Calculations on Er substituting for In in zinc-blende InP (F-43m) (1 in 16) with PBEsol yield a calculated gap between filled and empty levels of 0.000 eV.
With PBEsol, we obtain for Si_{As} in LiSeAsS (#8) (Si doping level: 25%) a calculated gap between filled and empty levels of 0.000 eV.
Calculations on In substituting for Ge (site 2 of 2) in La8PtGe5 (I-4) (1 in 10) with HSE06 yield a calculated gap between filled and empty levels of 0.000 eV.
With HSE12, we obtain for Au_{Zn} (site 1 of 4) in Cd3HgZn4S8 (#6) (substitution level 1/8) a calculated gap between filled and empty levels of 0.000 eV.